Calculated properties

## Zr₂LaF₁₁(100) (Ibam, No. 72), terminated by 2 F, with ZrF beneath
DFT (r2SCAN) results
F surface-atom displacement along the outward normal, referenced to the slab center: 0.07 Å

## Ba2GeP2 (P21/c), (010) surface, ending in Ba over Ba and 2 P
r²SCAN+rVV10 results
Ba surface-atom displacement along the outward normal, referenced to the slab center: -0.10 Å

## CrLaGe₃(10-11) (P6₃/mmc, No. 194), terminated by half a plane of Cr, with La beneath
DFT (r2SCAN) results
Cr surface-atom displacement along the outward normal, referenced to the slab center: -0.34 Å

## tetragonal strontium hafnate(100), O-terminated, with SrHfO beneath
DFT (r2SCAN) results
O surface-atom displacement along the outward normal, referenced to the slab center: -0.17 Å

## Al₂TeSe₂(110) (I4₁md, No. 109), terminated by half a plane of Se, with Al beneath
r²SCAN+rVV10 results
Se surface-atom displacement along the outward normal, referenced to the slab center: 0.06 Å

## ZnYGe(10-10) (P6₃/mmc, No. 194), terminated by half a plane of Y, with ZnGe beneath
DFT (r2SCAN) results
Y surface-atom displacement along the outward normal, referenced to the slab center: -0.32 Å

## Mg2NbRh3 (P-3m1), (10-10) surface, ending in MgRh over NbRh
DFT (r2SCAN) results
Mg surface-atom displacement along the outward normal, referenced to the slab center: 0.09 Å
Rh surface-atom displacement along the outward normal, referenced to the slab center: -0.22 Å

## Ba2ZnAsN (P21/m), (100) surface, ending in BaN over Ba
r²SCAN+rVV10 results
Ba surface-atom displacement along the outward normal, referenced to the slab center: -0.03 Å
N surface-atom displacement along the outward normal, referenced to the slab center: -0.08 Å